crystal  symmetry  case  method  remark  result
GeSb4STe6  P-3m1  Ti substituting for Sb (next to 6 Te), 1 in 16  rVV10  -  net spin moment of the cell 0.997 μB; largest spin moment on one atom 0.852 μB
Ba4CeMn3O12  R-3m  N substituting for O (6-fold site), 1 in 36  r²SCAN  not the ground state  net spin moment of the cell 28 μB; largest spin moment on one atom 2.478 μB
alpha-PbO2-type GeO$_2$  #60  Be$_{Ge}$ center, 1-in-16 replacement  r²SCAN+D3(BJ)-ATM  -  net spin moment of the cell 2 μB; largest spin moment on one atom 0.449 μB
K3ReH6  Fm-3m  Rb substituting for K (6-fold site), 1 in 12  BLYP  -  net spin moment of the cell 8 μB; largest spin moment on one atom 1.772 μB
Ca1 In2 O6 Ti1  #146  neutral Ti$_{In}$ center (site 1 of 2), supercell of 40 atoms  OFR2  -  net spin moment of the cell 0.923 μB; largest spin moment on one atom 0.189 μB
Al2 As7 Ga1 In4  #160  neutral V$_{Al}$ center (site 2 of 2), supercell of 42 atoms  BEEF-vdW  doubtful  net spin moment of the cell 0.038 μB; largest spin moment on one atom 0.005 μB
S2 Sn1  #166  Y$_{Sn}$ center (site 1 of 2), 1-in-12 replacement  rVV10  doubtful  net spin moment of the cell 0.480 μB; largest spin moment on one atom 0.055 μB
Cu2 O4 Y1  #15  P$_{O}$ center, 1-in-16 replacement  r²SCAN  -  net spin moment of the cell 4.998 μB; largest spin moment on one atom 0.617 μB
Co$_3$B$_2$O$_6$ kotoite  -  Ga$_{Co}$ center (site 2 of 2), 1-in-12 replacement  PBEsol  not the ground state  net spin moment of the cell 32 μB; largest spin moment on one atom 2.558 μB
Na2Pd3O4  Immm  Fe substituting for Pd (site 2 of 2), 1 in 12  PBEsol  doubtful  net spin moment of the cell 3.999 μB; largest spin moment on one atom 3.317 μB
hexagonal Gd$_2$O$_3$  -  Hf$_{Gd}$ center, 1-in-12 replacement  PBEsol+SOC  doubtful  net spin moment of the cell 75.49 μB; largest spin moment on one atom 6.686 μB; largest orbital moment on one atom, in size 0.224 μB
Ga3 Ge2 Nb1 O14 Sr3  #150  Co$_{Ga}$ center, 1-in-6 replacement  r²SCAN+rVV10  -  net spin moment of the cell 4 μB; largest spin moment on one atom 2.929 μB